Calculated properties

Task: estimate the r2SCAN meta-GGA result for La3BiO7 (Cmcm, #63).
Answer: lattice contribution to the thermal conductivity along a at 300 K (Boltzmann transport, r2SCAN functional) 2.43 W/(m K), lattice thermal conductivity along the b axis at 300 K (BTE, r2SCAN) 3.05 W/(m K), phonon thermal conductivity along the c axis at 300 K from r2SCAN Boltzmann transport calculations 4.10 W/(m K), phonon mean free path at 50% cumulative lattice thermal conductivity at 300 K (BTE, r2SCAN) 37.7 nm, average lattice thermal conductivity κL at 300 K without isotope scattering (Boltzmann transport equation, r2SCAN) 3.20 W/(m K) and four-phonon scattering rate of heat-carrying phonons normalized to their total rate at 300 K (Boltzmann equation, r2SCAN functional) 17.0 %

Q: What does r2SCAN meta-GGA give for Mg14CdZnO16 (P4/mmm, #123)?
A: The lattice contribution to the thermal conductivity along a at 300 K (Boltzmann transport, r2SCAN functional) is 15.60 W/(m K), the lattice thermal conductivity along the b axis at 300 K (BTE, r2SCAN) is 15.60 W/(m K), the phonon thermal conductivity along the c axis at 300 K from r2SCAN Boltzmann transport calculations is 15.94 W/(m K), the phonon mean free path at 50% cumulative lattice thermal conductivity at 300 K (BTE, r2SCAN) is 163.5 nm, the average lattice thermal conductivity κL at 300 K without isotope scattering (Boltzmann transport equation, r2SCAN) is 16.21 W/(m K) and the four-phonon scattering rate of heat-carrying phonons normalized to their total rate at 300 K (Boltzmann equation, r2SCAN functional) is 4.5 %.

Q: What does r2SCAN+rVV10 give for LiBe2GaSe4 (Pc, #7)?
A: The lattice contribution to the thermal conductivity along a at 300 K (Boltzmann transport, r2SCAN functional) is 14.70 W/(m K), the lattice thermal conductivity along the b axis at 300 K (BTE, r2SCAN) is 12.96 W/(m K), the phonon thermal conductivity along the c axis at 300 K from r2SCAN Boltzmann transport calculations is 15.50 W/(m K), the phonon mean free path at 50% cumulative lattice thermal conductivity at 300 K (BTE, r2SCAN) is 182.6 nm, the average lattice thermal conductivity κL at 300 K without isotope scattering (Boltzmann transport equation, r2SCAN) is 15.15 W/(m K) and the four-phonon scattering rate of heat-carrying phonons normalized to their total rate at 300 K (Boltzmann equation, r2SCAN functional) is 5.9 %.

Task: estimate the r2SCAN+rVV10 result for Tl2In10Sn3Te19 (C2, #5).
Answer: lattice contribution to the thermal conductivity along a at 300 K (Boltzmann transport, r2SCAN functional) 0.29 W/(m K), lattice thermal conductivity along the b axis at 300 K (BTE, r2SCAN) 0.22 W/(m K), phonon thermal conductivity along the c axis at 300 K from r2SCAN Boltzmann transport calculations 0.25 W/(m K), phonon mean free path at 50% cumulative lattice thermal conductivity at 300 K (BTE, r2SCAN) 19.4 nm, average lattice thermal conductivity κL at 300 K without isotope scattering (Boltzmann transport equation, r2SCAN) 0.25 W/(m K) and four-phonon scattering rate of heat-carrying phonons normalized to their total rate at 300 K (Boltzmann equation, r2SCAN functional) 21.6 %